| crystal | system | theory | remark | ¹⁷O quadrupole coupling C_Q (eQV_zz/h) [MHz] | electric-field-gradient (EFG) asymmetry η |
|---|---|---|---|---|---|
| amorphous InGaZnO$_{4}$ quenched at 3 K/ps | O atom (bonded to 2 In and 1 Ga; 3.17 Å from the defect) at an O vacancy holding one H (charge -1; as H on metal; the missing O was bonded to 2 In and 1 Zn; nearest metals In at 1.8 Å, In at 1.8 Å, Zn at 2.0 Å, Ga at 3.0 Å and Ga at 3.4 Å) | DFT-r2SCAN | such values missed their lab check; a learned potential made the glass; metals trap two of the electrons, and in HSE06 such forms are almost never as stable as charge +1 | 4.43 | 0.33 |
| non-crystalline Ga$_{2}$O$_{3}$ | O atom (bonded to 4 Ga; 3.17 Å from the defect) at an O vacancy (charge 0; the missing O was bonded to 3 Ga; nearest metals Ga at 1.5 Å, Ga at 1.7 Å, Ga at 2.0 Å, Ga at 2.8 Å and Ga at 3.1 Å) | DFT-r2SCAN | such values missed their lab check; a learned potential made the glass; the sign means little, as η is near 1 | 2.02 | 0.94 |